DFT results

tetragonal BaCuSn (1 0 0) in P4/nmm, 11.7 Å thick layer by PBEsol (remark: doubtful) → near-Fermi-level density of states (DOS, window half-width ≈ 0.2 eV) 0.558 states/eV per atom
tetragonal Pd$_{4}$P (0 0 1) in I4$_{1}$/a, 8.3 Å thick layer by r2SCAN → near-Fermi-level density of states (DOS, window half-width ≈ 0.2 eV) 0.433 states/eV per atom
tetragonal Ni$_{2}$AuCu (1 1 0) in P4mm, 5.7 Å thick layer by r2SCAN → near-Fermi-level density of states (DOS, window half-width ≈ 0.2 eV) 0.680 states/eV per atom, spin polarization near the Fermi level -55.42 %, largest atomic spin magnetic moment 0.765 μ_B
HfTaVC2 in R3m, (11-20) surface, 4.7 Å film by PBEsol → near-Fermi-level density of states (DOS, window half-width ≈ 0.2 eV) 0.585 states/eV per atom
monoclinic AgSnMnTe$_{3}$ (0 0 1) in P2$_{1}$/m, 9.3 Å thick layer by PBEsol → near-Fermi-level density of states (DOS, window half-width ≈ 0.2 eV) 0.237 states/eV per atom, spin polarization near the Fermi level 87.50 %, largest atomic spin magnetic moment 3.866 μ_B
LaGa3Al in I4mm, (100) surface, 11.2 Å film by LDA → near-Fermi-level density of states (DOS, window half-width ≈ 0.2 eV) 0.341 states/eV per atom
orthorhombic CaLaNiCu (1 1 0) in Amm2, 8.5 Å thick layer by HSE06 → near-Fermi-level density of states (DOS, window half-width ≈ 0.2 eV) 0.557 states/eV per atom
tetragonal NiAl$_{5}$ (1 1 0) in P4/mmm, 9.9 Å thick layer by r2SCAN+rVV10 → near-Fermi-level density of states (DOS, window half-width ≈ 0.2 eV) 0.388 states/eV per atom
orthorhombic SrAgZn$_{2}$In (1 0 0) in Imm2, 6.5 Å thick layer by optPBE-vdW → near-Fermi-level density of states (DOS, window half-width ≈ 0.2 eV) 0.548 states/eV per atom
CuTiGe in P63mc by r2SCAN+SOC → near-Fermi-level density of states (DOS, window half-width ≈ 0.2 eV) 0.429 states/eV per atom
YTi$_{2}$Ir$_{2}$, thin (100)-oriented layer, slab thickness of about 8 Å, indexed in the ordered cell, Ir atoms nearest the surface replaced with Pt by HSE06 → near-Fermi-level density of states (DOS, window half-width ≈ 0.2 eV) 0.524 states/eV per atom, spin polarization near the Fermi level 11.86 %, largest atomic spin magnetic moment 0.965 μ_B
tetragonal ZrTiPdIn (1 1 0) in P4mm, 10.6 Å thick layer by MGGAC → near-Fermi-level density of states (DOS, window half-width ≈ 0.2 eV) 0.868 states/eV per atom
tetragonal Ta$_{5}$Te$_{2}$ in I4/mmm, two-dimensional structure, layer count 2 by r2SCAN+D3(BJ) → near-Fermi-level density of states (DOS, window half-width ≈ 0.2 eV) 0.590 states/eV per atom
hexagonal YCuIn (10-10) in P-62m, 6.4 Å thick layer by SG4 → near-Fermi-level density of states (DOS, window half-width ≈ 0.2 eV) 1.058 states/eV per atom
hexagonal Ir$_{5}$Co in P-62m by PBEsol (remark: not the ground state) → near-Fermi-level density of states (DOS, window half-width ≈ 0.2 eV) 1.292 states/eV per atom, spin polarization near the Fermi level 1.27 %, largest atomic spin magnetic moment 1.376 μ_B, Voigt–Reuss–Hill shear modulus 143.9 GPa, E$_{Hill}$ 379.5 GPa, elastic stiffness c11 586.7 GPa
monoclinic Cu$_{6}$Zn$_{5}$Ge (0 0 1) in P2/m, 19.1 Å thick layer by PBEsol → near-Fermi-level density of states (DOS, window half-width ≈ 0.2 eV) 0.292 states/eV per atom